Computed values

K2TeSOF4 (Cm) was studied in r2SCAN, where its lowest optical phonon at the zone centre (negative if imaginary) equals 51.23 cm⁻¹, its mean electronic relative permittivity equals 2.332 and its long-wavelength refractive index (mean over directions) equals 1.527.
Within PBEsol, Mg2Y2LuIn (P-3m1) (biaxial ε∥ = +1.5%, (0001) plane) is found to have a lowest optical phonon at the zone centre (negative if imaginary) of 73.00 cm⁻¹.
LiSiNO (Pmmn) was studied in MACE-MPA-0+D3(BJ) (machine-learned potential), where its lowest optical phonon at the zone centre (negative if imaginary) equals 245.5 cm⁻¹.
As4Se3 (R-3m) was studied in rVV10, where its lowest optical phonon at the zone centre (negative if imaginary) equals 26.22 cm⁻¹.
Within r2SCAN, CaLaLiS3 (C2/m) (cell parameters taken from CaYLiS3) is found to have a lowest optical phonon at the zone centre (negative if imaginary) of 53.56 cm⁻¹, a mean electronic relative permittivity of 5.630 and a long-wavelength refractive index (mean over directions) of 2.373.
Within HSE06, ZnIr2Ga (Fm-3m) is found to have a lowest optical phonon at the zone centre (negative if imaginary) of 151.7 cm⁻¹.
Within r2SCAN, TiNbSi2As2 (P4mm) is found to have a lowest optical phonon at the zone centre (negative if imaginary) of 115.8 cm⁻¹.
Within PBEsol, RbK2InCl4 (P2/m) (+0.75% biaxial strain in the (001) plane) is found to have a lowest optical phonon at the zone centre (negative if imaginary) of 32.68 cm⁻¹, a mean electronic relative permittivity of 2.915 and a long-wavelength refractive index (mean over directions) of 1.707.
Within PBEsol, Mg4NiZn3 (P4/mmm) is found to have a lowest optical phonon at the zone centre (negative if imaginary) of 80.92 cm⁻¹.
ordered MgS0.2Se0.8 (R3m) was studied in SevenNet-l3i5+D3(BJ) (machine-learned potential), where its lowest optical phonon at the zone centre (negative if imaginary) equals 34.24 cm⁻¹.
PtNi4 (I4/m) (-1.5% uniaxial deformation along [110]) was studied in SevenNet-0 (machine-learned potential), where its lowest optical phonon at the zone centre (negative if imaginary) equals 129.8 cm⁻¹.
Within PET-MAD-S 1.6 (machine-learned potential), MgCdHgTe3 (Imm2) is found to have a lowest optical phonon at the zone centre (negative if imaginary) of 17.09 cm⁻¹, a mean lattice thermal conductivity at 300 K of 1.769 W/(m K) and a mean lattice thermal conductivity at 300 K with a single isotope of each element of 1.789 W/(m K).
CsCl-type TiRu (-4.5% uniaxial deformation along [111]) was studied in PBEsol, where its lowest optical phonon at the zone centre (negative if imaginary) equals 224.9 cm⁻¹.
CaIrNiSi2 (I-4m2) was studied in PBEsol, where its lowest optical phonon at the zone centre (negative if imaginary) equals 159.0 cm⁻¹.
H2As2ZrO6 (P-3m1) was studied in SevenNet-l3i5+D3(BJ) (machine-learned potential), where its lowest optical phonon at the zone centre (negative if imaginary) equals -101.8 cm⁻¹.
GaAl2NP2 (P3m1) (biaxial ε∥ = -1%, (0001) plane) was studied in PBEsol, where its lowest optical phonon at the zone centre (negative if imaginary) equals 79.09 cm⁻¹.